When the reaction O-H* + Hf(NMe2)4 → O-Hf(NMe2)3* + HNMe2 (Hf(NMe2)4 = tetrakis(dimethylamido)hafnium) at a full inhibitor layer of (3-aminopropyl)triethoxysilane (bound by APTES + H* → SiC7H18NO2* + C2H6O; 1.7 per nm²) on OH-terminated amorphous HfO2 (6.7 OH nm⁻²) (1.19 nm² surface unit cell, gas-phase pressure of 10 Pa) is calculated with transition-state theory on rev-vdW-DF2//r²SCAN+rVV10 (remark: not checked against measurements; from a constrained structure, not a true saddle; one patch of a glass that a learned potential made; the true top may be higher; with estimated vibrations), the log10 of the surface reaction rate constant relative to the adsorbed state, k in s⁻¹, T = 250 °C is -6.7.
When the reaction Si(OH)(OtBu)3 → Si(OH)(OtBu)2* + OtBu* (Si(OH)(OtBu)3 = tris(tert-butoxy)(hydroxy)silane) at a full inhibitor layer of butanethiol (bound by BuSH → C4H9S* + ½ H2; 6.1 per nm²), less one molecule per cell, on bare W(110) surface (1.48 nm² surface unit cell, gas-phase pressure of 10 Pa) is calculated with transition-state theory on r²SCAN+rVV10 (remark: not checked against measurements; a surface atom is drawn up, over an unknown barrier; from a constrained structure, not a true saddle; the reference layer relaxed to a lower form; with estimated vibrations), the Ea(from adsorbed state, 250 °C) in the Arrhenius rate law is 7.15 eV, the lg(A/s⁻¹) for the forward reaction of the adsorbed reactant, T = 250 °C is 11.5, the log10 of the surface reaction rate constant relative to the adsorbed state, k in s⁻¹, T = 250 °C is -57.4 and the decadic logarithm of the reaction probability per incident molecule at 250 °C is -71.0.
We ran rev-vdW-DF2//r²SCAN+rVV10 on Mo(CO)6 adsorbed on a full inhibitor layer of aniline (bound by aniline → C6H6N* + ½ H2; 4.5 per nm²), less one molecule per cell, on bare TiN(100) (1.78 nm² cell) (remark: not checked against measurements; its electronic state is in doubt) and found that its energy of molecular adsorption, with negative values meaning bound is -0.48 eV.
We ran transition-state theory on r²SCAN+rVV10 on the reaction C6H6N* + H* → aniline at a full inhibitor layer of aniline (bound by aniline + OH* → C6H6N* + H2O; 3.3 per nm²) on hydroxylated hexagonal La2O3(0001), with 10.0 OH per nm² (1.20 nm² cell) (remark: this method missed its lab check on layers' densities and losses; other bonds change too; the loss may only thin the layer; the slab has a lower form; the surface has many forms, and lower ones may exist) and found that its log10 of the net rate per site in s⁻¹ at 150 °C, ignoring competing reactions is 1.8, its log10 of the net rate per site in s⁻¹ at 250 °C, ignoring competing reactions is 5.0, its log10 of the net rate per site in s⁻¹ at 350 °C, ignoring competing reactions is 7.0 and its log10 of the net rate per site in s⁻¹ at 450 °C, ignoring competing reactions is 8.3.
We ran transition-state theory on optB88-vdW//r²SCAN+rVV10 on the reaction HfCp(OMe)3 → C8H13HfO3* + H* (by C-H scission; HfCp(OMe)3 = (cyclopentadienyl)trimethoxohafnium) on bare Cu(111) (0.88 nm² cell, gas at 10 Pa) (remark: r2SCAN+rVV10 missed its lab check on sticking probabilities; crowded by its periodic images) and found that its log10 of the surface reaction rate constant relative to the adsorbed state, k in s⁻¹, T = 250 °C is 1.4, its log10 of the rate constant of the reverse reaction in s⁻¹ at 250 °C is 4.7 and its decadic logarithm of the reaction probability per incident molecule at 250 °C is -9.4.
We ran transition-state theory on r²SCAN+rVV10 on tetrakis(dimethylamido)hafnium adsorbed on a full inhibitor layer of (dimethylamino)trimethylsilane (bound by SiMe3(NMe2) + H* → SiC3H9* + C2H7N; 3.4 per nm²), less one molecule per cell, on Si(100)-(2×1) surface with one OH and one H per dimer and all OH groups aligned on one side of the row (1.18 nm² surface unit cell, gas-phase pressure of 10 Pa) (remark: not checked against measurements; with estimated vibrations) and found that its log10 of the fractional coverage of physisorbed or chemisorbed intact molecules in equilibrium with the gas at 250 °C, not counting reactions is -8.1.
When the reaction Hf(NMe2)4 → C8H23HfN4* + H* (by C-H scission; Hf(NMe2)4 = tetrakis(dimethylamido)hafnium) at a full inhibitor layer of diethyl disulfide (bound by Et2S2 → 2 C2H5S*; 2.5 per nm²), less one molecule per cell, on bare Ru(0001) surface (surface cell area 1.57 nm²) is calculated with r²SCAN+rVV10 (remark: an unconfirmed saddle), the Bader charge of the reacting C atom at the transition state is 0.26 e and the Bader charge of the reacting H atom at the transition state is -0.10 e.
When the reaction O-H* + Cu(hfac)2 → O-Cu(hfac)* + Hhfac (Cu(hfac)2 = bis(hexafluoroacetylacetonato)copper) on OH-terminated amorphous SiO2 (4.1 OH nm⁻²) (surface cell area 2.90 nm²) is calculated with r²SCAN+rVV10 (remark: one patch of a glass that a learned potential made; the slab has a lower form), the Bader charge of the reacting Cu atom at the transition state is 1.29 e.
We ran transition-state theory on optB88-vdW//r²SCAN+rVV10 (no better than guessing on published processes) on the initial uptake of tetrakis(ethylmethylamido)hafnium with no inhibitor on bare NiSi(010), in the setting Pnma, whose b is the shortest axis versus amorphous SiO2 with 4.1 OH per nm² (gas-phase precursor at a pressure of 10 Pa) (remark: r2SCAN+rVV10 missed its lab check on sticking probabilities; first steps on ideal surfaces, not a film's selectivity; one patch of a glass that a learned potential made; the limits are for a further step that takes 1 s or no time; the slab has a lower form; this approach missed its lab check on selectivity; uptake on NiSi(010) may be too high; uptake on SiO2 may be too high) and found that its lower bound of log10 of the NiSi(010)-to-SiO2 uptake-rate ratio at 350 °C is -1.4 and its upper limit of log10 of the uptake rate on NiSi(010) over that on SiO2 at 350 °C is 0.0.
When the reaction Ge-H* + MoCl5 → Ge-MoCl4* + HCl on Si0.5Ge0.5(100) with Si–Ge dimers each carrying OH on the Si and H on the Ge, the OH alternating sides along the row (1.22 nm² surface unit cell, gas-phase pressure of 10 Pa) is calculated with transition-state theory on optB88-vdW//r²SCAN+rVV10 (remark: r2SCAN+rVV10 missed its lab check on sticking probabilities; a higher saddle may lie on the way; an unconfirmed saddle; one random arrangement of the alloy; with estimated vibrations), the log10 of the net rate per site in s⁻¹ at 150 °C, ignoring competing reactions is 2.8, the log10 of the net rate per site in s⁻¹ at 250 °C, ignoring competing reactions is 4.1, the log10 of the net rate per site in s⁻¹ at 350 °C, ignoring competing reactions is 4.1 and the log10 of the net rate per site in s⁻¹ at 450 °C, ignoring competing reactions is 4.0.
When the reaction [C4H9S]* + HfCl4 → Cl* + [C4H9S]HfCl3 at a full inhibitor layer of butanethiol (bound by BuSH → C4H9S* + ½ H2; 6.5 per nm²), less one molecule per cell, on bare (110) face of NiAl (0.92 nm² surface unit cell, gas-phase pressure of 10 Pa) is calculated with transition-state theory on r²SCAN+rVV10 (remark: not checked against measurements; a structure isn't fully relaxed; from a constrained structure, not a true saddle; the reference layer relaxed to a lower form; the top may be a constrained point on the way into the layer; with estimated vibrations), the lg(A/s⁻¹) for the forward reaction of the adsorbed reactant, T = 250 °C is 12.8 and the log10 of the surface reaction rate constant relative to the adsorbed state, k in s⁻¹, T = 250 °C is -20.0.
We ran transition-state theory on HSE06-D3(BJ)//r²SCAN+rVV10 on (1-ethyl-1,4-cyclohexadiene)(ethylbenzene)ruthenium adsorbed on amorphous WO3 with 4.1 × 10¹⁴ OH/cm² (model of W native oxide) (surface cell area 1.46 nm²) (remark: not checked against measurements; an electron probably moves on adsorption; crowded by its periodic images; its electronic state is in doubt; one patch of a glass that a learned potential made; the adsorbed molecule is an ion) and found that its Arrhenius Ea for molecular desorption at 250 °C is 1.03 eV, its log10[k_des,mol (s⁻¹)] at 150 °C is 5.6, its log10[k_des,mol (s⁻¹)] at 250 °C is 8.0, its log10[k_des,mol (s⁻¹)] at 350 °C is 9.5 and its log10[k_des,mol (s⁻¹)] at 450 °C is 10.7.
When the initial uptake of dicarbonyl(cyclopentadienyl)cobalt with no inhibitor on bare Co(0001) as against amorphous SiO2 with 4.1 × 10¹⁴ OH/cm² (gas-phase precursor at a pressure of 10 Pa) is calculated with transition-state theory on optB88-vdW//r²SCAN+rVV10 (no better than guessing on published processes) (remark: r2SCAN+rVV10 missed its lab check on sticking probabilities; first steps on ideal surfaces, not a film's selectivity; one patch of a glass that a learned potential made; the slab has a lower form; this approach missed its lab check on selectivity; uptake on Co(0001) may be too high; uptake on SiO2 may be too low), the log10 of the uptake rate ratio of Co(0001) to SiO2 at 150 °C is 14.1, the log10 of the uptake rate ratio of Co(0001) to SiO2 at 250 °C is 12.3 and the log10 of the uptake rate ratio of Co(0001) to SiO2 at 350 °C is 11.0.
When the reaction Ru(dmbd)(CO)2* + H2 → RuH(CO)2(dmbd·H)* on amorphous MoO3 with 4.1 OH per nm² (a model of molybdenum's native oxide), carrying the product of Ru(dmbd)(CO)3 → Ru(dmbd)(CO)2* + CO (1.46 nm² surface unit cell, gas-phase pressure of 10 Pa) is calculated with transition-state theory on r²SCAN+rVV10 (remark: not checked against measurements; from a constrained structure, not a true saddle; its electronic state is in doubt; one patch of a glass that a learned potential made; the precursor's own reaction is doubtful; the product can fall back, so it assumes a further step that takes 1 s; with estimated vibrations), the log10 of the net rate per site in s⁻¹ at 150 °C, ignoring competing reactions is -7.1, the log10 of the net rate per site in s⁻¹ at 250 °C, ignoring competing reactions is -7.8, the log10 of the net rate per site in s⁻¹ at 350 °C, ignoring competing reactions is -8.2 and the log10 of the net rate per site in s⁻¹ at 450 °C, ignoring competing reactions is -8.6.
We ran transition-state theory on r²SCAN+rVV10 on MoCl5 adsorbed on a full inhibitor layer of (dimethylamino)trimethylsilane (bound by SiMe3(NMe2) → SiC5H14N* + ½ H2; 0.9 per nm²) on bare NiSi(010), in the setting Pnma, whose b is the shortest axis (1.13 nm² cell, gas at 10 Pa) (remark: not checked against measurements; the slab has a lower form; with estimated vibrations) and found that its log10 of the fractional coverage of physisorbed or chemisorbed intact molecules in equilibrium with the gas at 400 °C, not counting reactions is 0.0.
When the reaction C2H5O* + H2O → EtOH + OH* at a full inhibitor layer of ethanol (bound by EtOH → C2H5O* + H*; 5.1 per nm²) on clean (001) surface of C54-type TiSi2 (1.57 nm² surface unit cell, gas-phase pressure of 10 Pa) is calculated with transition-state theory on rev-vdW-DF2//r²SCAN+rVV10 (remark: r2SCAN+rVV10 missed its lab check on layers' densities and losses; a barrierless path may exist; other bonds change too; the loss may only thin the layer; the reference surface relaxed to a lower form; the saddle may be that of another motion; the slab has a lower form; the surface rearranged as it relaxed), the log10 of the net rate per site in s⁻¹ at 150 °C, ignoring competing reactions is -0.8, the log10 of the net rate per site in s⁻¹ at 250 °C, ignoring competing reactions is 0.2, the log10 of the net rate per site in s⁻¹ at 350 °C, ignoring competing reactions is 0.9 and the log10 of the net rate per site in s⁻¹ at 450 °C, ignoring competing reactions is 1.3.
We ran transition-state theory on optB88-vdW//r²SCAN+rVV10 on the reaction [C4H9S]* + Hf(NMe2)4 → NMe2* + [C4H9S]Hf(NMe2)3 (Hf(NMe2)4 = tetrakis(dimethylamido)hafnium) at a full inhibitor layer of butanethiol (bound by BuSH → C4H9S* + H*; 2.5 per nm²) on bare (100) face of TiC (1.21 nm² surface unit cell, gas-phase pressure of 10 Pa) (remark: not checked against measurements; from a constrained structure, not a true saddle; the true top may be higher; with estimated vibrations) and found that its Ea(from adsorbed state, 250 °C) in the Arrhenius rate law is 1.20 eV, its log10 of the surface reaction rate constant relative to the adsorbed state, k in s⁻¹, T = 250 °C is -1.8 and its decadic logarithm of the reaction probability per incident molecule at 250 °C is -10.5.
When the reaction Si(OH)(OtBu)3 → Si(OtBu)3* + OH* (Si(OH)(OtBu)3 = tris(tert-butoxy)(hydroxy)silane) at a full inhibitor layer of aniline (bound by aniline → C6H6N* + ½ H2; 2.6 per nm²) on bare Mo(110) (1.54 nm² cell) is calculated with r²SCAN+rVV10 (remark: an unconfirmed saddle; the inhibitors move aside, over an unknown barrier), the Bader charge of the reacting Si atom at the transition state is 2.92 e and the Bader charge of the reacting O atom at the transition state is -1.24 e.
When dichlorobis(cyclopentadienyl)hafnium adsorbed on amorphous RuO2 film on Ru(0001) bearing 3.8 OH/nm² (model of the native oxide on Ru) (surface cell area 1.57 nm²) is calculated with RPBE//r²SCAN+rVV10 (remark: not checked against measurements; includes a rearrangement of the surface; its electronic state is in doubt; one patch of a glass that a learned potential made), the energy of molecular adsorption, with negative values meaning bound is 0.74 eV.
We ran optB88-vdW//r²SCAN+rVV10 on (cyclopentadienyl)tris(dimethylamido)hafnium adsorbed on β-Si3N4(0001) terminated with 6.0 Cl/nm² and 6.0 NH/nm² (surface cell area 1.50 nm²) (remark: not checked against measurements) and found that its energy of molecular adsorption, with negative values meaning bound is -0.80 eV.
When bis(tert-butylimido)bis(dimethylamido)molybdenum adsorbed on bare Co(0001) surface (surface cell area 1.47 nm²) is calculated with optB88-vdW//r²SCAN+rVV10 (remark: not checked against measurements), the energy of molecular adsorption, with negative values meaning bound is -2.33 eV.
When the reaction Mo(NtBu)2(NMe2)* + H2 → MoH(NtBu)2* + HNMe2 on hydroxylated monoclinic ZrO2(-111), with 4.5 bridging OH per nm², carrying the product of O-H* + Mo(NtBu)2(NMe2)2 → O-Mo(NtBu)2(NMe2)* + HNMe2 (1.33 nm² cell) is calculated with HSE06-D3(BJ)//r²SCAN+rVV10 (remark: not checked against measurements), the activation barrier from the adsorbed state is 1.73 eV, the energy of the transition state with respect to the separated reactants is 1.61 eV, the reaction energy before product desorption, relative to the separated reactants is -0.20 eV, the reaction energy from the separated reactants to the separated products is 0.74 eV and the energy of desorption of the volatile product is 0.94 eV.
We ran rev-vdW-DF2//r²SCAN+rVV10 on the reaction O-[C3H9Si]* + Ru(EtCp)2 → O-Ru(EtCp)* + [C3H9Si]EtCp (Ru(EtCp)2 = bis(ethylcyclopentadienyl)ruthenium) at a full inhibitor layer of (dimethylamino)trimethylsilane (bound by SiMe3(NMe2) + H* → SiC3H9* + C2H7N; 2.3 per nm²) on hydroxylated rutile SnO2(110), with 4.7 terminal OH and 4.7 bridging OH per nm² (surface cell area 1.29 nm²) (remark: not checked against measurements; from a constrained structure, not a true saddle; sensitive to the slab's thickness) and found that its energy of the transition state with respect to the separated reactants is 5.25 eV and its activation barrier from the adsorbed state is 5.72 eV.
We ran transition-state theory on r²SCAN+rVV10 on MoO2Cl2 adsorbed on clean tungsten-terminated WC(0001) (surface cell area 0.88 nm²) (remark: not checked against measurements; a bond of the adsorbed molecule is much longer than in the gas; a lower, reacted state exists; a structure isn't fully relaxed) and found that its Arrhenius Ea for molecular desorption at 250 °C is 4.33 eV, its log10 of the prefactor of molecular desorption in s⁻¹ at 250 °C is 18.2, its log10[k_des,mol (s⁻¹)] at 150 °C is -33.4, its log10[k_des,mol (s⁻¹)] at 250 °C is -23.5, its log10[k_des,mol (s⁻¹)] at 350 °C is -16.8 and its log10[k_des,mol (s⁻¹)] at 450 °C is -12.0.